Within r²SCAN, S on Ru's site at the coherent twin boundary on (111) in Ru in Fm-3m (remark: this method missed its lab check; the reference site may not be converged; a lower structure may be missing) is found to have a change in fault energy per 1% of sites, estimated for a dilute random solid solution of 13.7 mJ/m².